According to r²SCAN, MgMnAs (P4/nmm) has a quadrupole coupling size (Mn) of 15.0 MHz, a highest NQR line (Mn) of 4.47 MHz, a field gradient Vzz (As) of 4.61 ×10²¹ V/m², a field gradient's asymmetry (As) of 0.13, a quadrupole coupling size (As) of 34.7 MHz and a highest NQR line (As) of 17.4 MHz.